First-principles data

- elementary reaction SiH3Cl* → SiH2Cl* + H* on the Si-terminated (111) surface of C54-phase TiSi2 at a preadsorbed I coverage of 5.9 nm⁻², 1.36 nm² cell: rev-vdW-DF2 (remark: this method missed its lab check on clean surfaces' barriers; the layer has a lower arrangement that the search missed; the saddle has no imaginary mode on a rigid slab; the surface itself rearranges; the layer rearranges into a higher form than its reference, and a lower one may exist; any barrier to entering the layer is left out) apparent activation energy relative to the gas-phase reactant 0.20 eV
- (CH3)3CNH2(ads) → CH3C(CH2)(CH3)NH2(ads) + H(ads) on acetylacetonate-covered Ru(0001) (2.5 ligands/nm²), 1.59 nm² cell, acac: acetylacetonate: r²SCAN+rVV10//rev-vdW-DF2 (remark: the same calculation in rev-vdW-DF2 missed its lab check on clean surfaces' barriers; any barrier to entering the layer is left out) apparent activation energy relative to the gas-phase reactant -0.56 eV
- dissociation of adsorbed HI into adsorbed H and I on Rh(111) with 9.9 preadsorbed CO per nm², 1.01 nm² cell: r²SCAN+rVV10//rev-vdW-DF2 (remark: the same calculation in rev-vdW-DF2 missed its lab check on clean surfaces' barriers; any barrier to entering the layer is left out; the slab's lower magnetic state isn't used) apparent activation energy relative to the gas-phase reactant -0.19 eV
- decomposition of SiH2Cl2* to SiHCl2* + H* over silicon-terminated tetragonal WSi2(112) with preadsorbed fluorine (14.5 atoms/nm²), 1.24 nm² cell: RPBE//rev-vdW-DF2 (remark: the layer has a lower arrangement that the search missed; the surface itself rearranges; counts from the reactant's rearranged layer; may include a further rebuilding of the surface) apparent activation energy relative to the gas-phase reactant 2.24 eV, transition-state destabilisation relative to the clean surface, both energies referenced to the gas (positive = less stable) 1.75 eV